Calculated properties

| formula | space group | functional | result |
|---|---|---|---|
| tetragonal ScHf5C6 | P4/mmm | isotropic Eliashberg theory in r2SCAN | r2SCAN-based critical temperature within the isotropic Migdal–Eliashberg formalism 0.0 K |
| Rb8OF6 | Fm-3m | a learned potential, at 300 K with vibrations, on a structure that the potential relaxed and DFT didn't | MLIP atomic volume at 300 K with phonon contributions 24.44 A^3/atom |